Simulation summary

At the PBEsol on HSE06 geometries level, Li on Al's site next to O on N's site in wurtzite AlN (P63mc) (charge +1, spin 1, about Cs symmetry, nucleus: Al with 4 N at 1.87 to 1.89 Å, 1.89 Å from the atom with the most spin, mean of 2 alike, the higher in isotropic coupling's size of 2 such) shows a quadrupole coupling constant CQ(²⁷Al) of 2.83 MHz and a local spin population from Voronoi analysis of -0.001 electrons.
According to r2SCAN on HSE06 geometries, a Mn dopant on an Al site (Mn_{Al}) in alpha-Al2O3 (No. 167) (charge -1, spin 5/2, about C3 symmetry, nucleus: Al with 6 O at 1.90 to 1.93 Å, 2.76 Å from the atom with the most spin) has a quadrupole coupling constant CQ(²⁷Al) of 1.13 MHz and a local spin population from Voronoi analysis of 0.000 electrons.